Simulation summary

We ran HISS+SOC on the strontium lanthanum fluoride SrLaF5 in #15 and found that its V/N is 15 Å3/atom.